DFT results

compound  symmetry  functional  result
Ag3InTiTe4  P-43m  r2SCAN+rVV10  DOS effective mass m_d* of the conduction band 6.1 m_0; CB effective density of states at 300 K 3.8e+20 cm^-3; energy offset of the second conduction band from the first 0.16 eV; effective mass of holes 1.0 m_0; m_h* (DOS) 2.5 m_0; effective density of states at the valence band edge at 300 K 1e+20 cm^-3
RbPbAs  P3m1  r2SCAN+rVV10  DOS effective mass m_d* of the conduction band 0.31 m_0; CB effective density of states at 300 K 4.3e+18 cm^-3; energy offset of the second conduction band from the first 2.29 eV; effective mass of holes 0.46 m_0; m_h* (DOS) 1.6 m_0; effective density of states at the valence band edge at 300 K 4.9e+19 cm^-3
FrAl2F7  P2/m  r²SCAN  DOS effective mass m_d* of the conduction band 0.47 m_0; CB effective density of states at 300 K 8.2e+18 cm^-3; energy offset of the second conduction band from the first 1.41 eV; effective mass of holes 9.6 m_0; m_h* (DOS) 10 m_0; effective density of states at the valence band edge at 300 K 8e+20 cm^-3
FrVS3  P-1  r2SCAN+rVV10  DOS effective mass m_d* of the conduction band 7.9 m_0; CB effective density of states at 300 K 5.6e+20 cm^-3; energy of the next same-spin conduction band above the lowest conduction band 0.00 eV; effective mass of holes 2.1 m_0; m_h* (DOS) 3.2 m_0; effective density of states at the valence band edge at 300 K 1.4e+20 cm^-3